Computed values

| Formula | Space group | System | Functional | Hole effective mass (harmonic mean over directions) [m_e] |
|---|---|---|---|---|
| Y3Ga2Al3N8 | Pm | on the lattice of In3Ga2Al3N8 | DFT-PBEsol | 2.879 |